Simulation summary

C5H8NO4Tl [P21] was studied in r2SCAN+rVV10, where its electron band mass equals 1.50 mₑ. Within DFT (r2SCAN), Cd2 O7 Rb2 Si2 [P-31m] is found to have an electron band mass of 0.41 mₑ. Within r2SCAN+U, Co1 Cu2 F9 [C2/m] is found to have an electron band mass of 1.90 mₑ. Within DFT (r2SCAN), Cu1 Ga1 O1 S1 [P21/c] is found to have an electron band mass of 0.19 mₑ.